{"formula": "α-SiO2(0001) (quartz) with 9.7 geminal Si–OH groups per nm²", "case": "C atom (in C12H33HfN4; bonded to 2 H, N and C; C-N 1.48 Å, C-C 1.51 Å) of reacted Hf(NEtMe)4 (turned into C12H33HfN4 (with H from the slab, on O)), adsorbate coverage of 0.70 per nm²", "xc": "PBEsol ΔSCF on r2SCAN+rVV10 geometries", "remark": "its lab check passed, but had no case like this; other products may be lower", "C 1s BE (vs. E_vac of the adsorbate-free surface, one-point calibration to experiment) [eV]": 291.50}